r²SCAN molecular dynamics run on a-InGaZnO₄ dosed with 6.0 HF per nm², starting from the bare surface, recoil ejection of F from the surface, kick along the outward normal to the F atom, which has 1 F-Zn and 1 F-In bonds to the surface and lies 0.38 Å below the highest atom, 1.16 nm² cell at 0 K, one trajectory after a recoil of 6.129 eV (remark: the fragment may still share charge with the slab where its flight was stopped; a learned potential made the glass) finished: kinetic energy of F along the surface normal at t = 65.42 fs = 1.61 eV
DFT (PBEsol) run on zinc-blende Ge₀.₅Si₀.₅, Mg_Si center, ordered model, neutral, 2 unpaired electrons (remark: rough, as its electronic state depends on the k-points) finished: Mg-Ge bond length (3 nearest Ge atoms) = 2.55 angstrom, spring constant along the Mg–Ge axis for each of the 3 nearest Ge atoms = 4.6 eV/Å², d(Mg–Ge) for the 4th nearest Ge atom = 2.56 angstrom, spring constant along the line from magnesium to the 4th closest germanium atom = 5.0 eV/Å²
HSE06 on r²SCAN geometries run on amorphous gallium zinc oxide with an atomic Ga:Zn ratio of 5:1, Ga atom (neighbours O at 1.78, 1.83, 1.87 and 1.91 Å; nearest metal Ga at 3.12 Å; 2.39 Å from the defect) at interstitial H (charge +1; as a hydroxyl; nearest metals Ga at 2.4 Å, Ga at 2.5 Å, Ga at 2.5 Å, Zn at 3.0 Å and Ga at 3.1 Å) (remark: such values missed their lab check; a learned potential made the glass) finished: ⁷¹Ga quadrupolar coupling constant C_Q = 22.7 MHz, EFG asymmetry parameter η = 0.48
r²SCAN ΔSCF run on In-Ga-Zn oxide (amorphous, 5:1:6 metal atomic ratio), Zn atom (with a share of the trapped electrons; neighbours O at 1.87, 2.04 and 2.10 Å; nearest metal In at 2.52 Å; 3.88 Å from the defect) at interstitial H (charge -1; as a hydroxyl; nearest metals Zn at 2.3 Å, Zn at 2.6 Å, In at 2.7 Å, In at 2.9 Å and In at 2.9 Å) (remark: not checked against measurements; a learned potential made the glass; it may ionize in a larger cell; metals trap two of the electrons, and in HSE06 such forms are almost never as stable as charge +1; includes a lasting rearrangement of the glass; without the cell's charged background, about 0.2 eV higher per unit of positive charge) finished: ΔEB(Zn 2p) with respect to the pristine-film Zn average = -0.03 eV
HSE06 on r²SCAN geometries run on In-Ga-Zn oxide (amorphous, 3:2:1 metal atomic ratio), Zn atom (bonded to 4 O; 3.20 Å from the defect) at interstitial H (charge -1; as H on metal; nearest metals In at 1.8 Å, In at 1.9 Å, In at 2.7 Å, In at 3.0 Å and Zn at 3.2 Å) (remark: such values missed their lab check; a learned potential made the glass; usually not the lowest form at this charge; the sign means little, as η is near 1) finished: ⁶⁷Zn NQCC (C_Q) = -13.3 MHz
harmonic transition-state theory on optB88-vdW//rev-vdW-DF2 run on Si₃H₈* → SiH₃SiH₂* + SiH₃* on tetragonal MoSi₂(112) (Si-terminated) with 4.0 N(CH₃)₂/nm² preadsorbed, 1.24 nm² cell (remark: the same calculation in rev-vdW-DF2 missed its lab check on clean surfaces' barriers; only an estimate, as no saddle converged) finished: lg(k_fwd/s⁻¹) at 200 °C = -6.7, lg(k_fwd/s⁻¹) at 300 °C = -3.6, lg(k_fwd/s⁻¹) at 400 °C = -1.3, log10 of the probability of reaction per impinging gas molecule at 300 °C, provided the layer does not block it = -15.4
DFT (PBEsol) run on Mo(110) with no preadsorbed species, band of the antisymmetric C-H stretch of CH3 bonded to three Mo (the lower in wavenumber of 2 such; one mode per cell) at the reacting site after the step NMe2* → NMe* + CH3* (earlier: NMe2 is adsorbed alone), 1.1 nm² cell (remark: not checked against measurements; the product may have lower forms) finished: IR intensity per cell from the dynamic dipole normal to the surface = 0.0 km/mol
r²SCAN ΔSCF on r²SCAN+rVV10 geometries run on clean β-Si₃N₄(0001) slab, surface N atom (bonded to H and 2 Si; 0.3 Å below the adsorbate-free surface's top heavy atom) beside reacted SiMe2(NMe2)2 (split into C6H17N2Si (on N and Si) and H (on N)), coverage 0.67 per nm² (remark: its lab check passed, but had no case like this; the surface is metastable, as it has a lower form; other products may be lower) finished: N 1s core ionization energy (relative to the vacuum level of the surface with no adsorbate, calibrated using one experimental peak) = 403.60 eV, binding energy offset of the nitrogen 1s photoemission peak from the substrate's own peak = 0.97 eV, initial-state contribution to the substrate-referenced nitrogen 1s binding-energy shift = 0.47 eV, screening component of the substrate-referenced nitrogen 1s binding-energy shift = 0.50 eV